Ba2NiPtRu2Ge4 (P-4m2), +1.5% biaxial strain in the (001) plane by DFT (r2SCAN) => volume 21.4 Å³/atom